Computed values

the reaction Ru(Me-amd)(CO)2* → Ru(CO)2* + Me-amd* on Ru(0001), Me-amd: N,N'-dimethylacetamidinate by rev-vdW-DF2 (remark: this method puts whole depositions too far uphill) => reaction energy (each species adsorbed separately) 0.10 eV